DFT results

A neutral Pd-on-Au antisite defect in rhombohedral AuPd in R-3m (32-atom cell) was studied in DFT-PBEsol, where its mean outward shift of the defect site's first shell of neighbours equals -0.016 Å and its largest shift of a host atom equals 0.020 Å.
Within DFT-PBEsol, a neutral Se-site vacancy in rhombohedral HgMgSeTe in R3m (28-atom cell) is found to have a mean outward shift of the defect site's first shell of neighbours of -0.143 Å and a largest shift of a host atom of 1.533 Å.
A neutral Sb-site vacancy (next to 1 Al and 3 Ga) in trigonal Al2Ga3InSb6 in P3m1 (36-atom cell) was studied in DFT-PBEsol, where its mean outward shift of the defect site's first shell of neighbours equals -0.506 Å and its largest shift of a host atom equals 0.723 Å.
A neutral Ga-on-In antisite defect in rhombohedral GaInO4Zn in R3m (28-atom cell) was studied in DFT-PBEsol, where its mean outward shift of the defect site's first shell of neighbours equals -0.124 Å and its largest shift of a host atom equals 0.127 Å.
Within DFT-PBEsol, a neutral Se-site vacancy (site 2 of 3) in monoclinic Ga2Se3 (30-atom cell) is found to have a mean outward shift of the defect site's first shell of neighbours of -0.414 Å and a largest shift of a host atom of 0.547 Å.
Within DFT-PBEsol, a neutral Rh-site vacancy in cubic Ga2RhRu in Fm-3m (32-atom cell) is found to have a mean outward shift of the defect site's first shell of neighbours of -0.053 Å and a largest shift of a host atom of 0.053 Å.
A neutral O-site vacancy (site 2 of 3) in orthorhombic ordered Hf0.25Ti0.75O2 in C222 (36-atom cell) was studied in DFT (r2SCAN), where its mean outward shift of the defect site's first shell of neighbours equals 0.035 Å and its largest shift of a host atom equals 0.101 Å.
A neutral N-site vacancy in hexagonal HfMoN2 in P-6m2 (36-atom cell) was studied in DFT-PBE, where its mean outward shift of the defect site's first shell of neighbours equals -0.003 Å and its largest shift of a host atom equals 0.150 Å.
A neutral O-site vacancy in orthorhombic Bi2O2S in Fmmm (25-atom cell) was studied in DFT-PBEsol, where its mean outward shift of the defect site's first shell of neighbours equals -0.047 Å and its largest shift of a host atom equals 0.053 Å.
A neutral O vacancy (2-fold site) in BaPbZr2O6 in Pmm2 (30-atom cell) was studied in DFT-PBEsol, where its mean outward shift of the defect site's first shell of neighbours equals 0.050 Å and its largest shift of a host atom equals 0.583 Å.
Within DFT-PBEsol, a neutral Zn-site vacancy (site 1 of 4) in rhombohedral Mg3O7Zn4 in R3m (42-atom cell) is found to have a mean outward shift of the defect site's first shell of neighbours of 0.257 Å and a largest shift of a host atom of 0.263 Å.
Within DFT-PBEsol, a neutral Al-site vacancy (next to 11 Al, 2 Cu and 2 Pt) in orthorhombic Al8Cu2PtRu in C222 (36-atom cell) is found to have a mean outward shift of the defect site's first shell of neighbours of -0.017 Å and a largest shift of a host atom of 0.200 Å.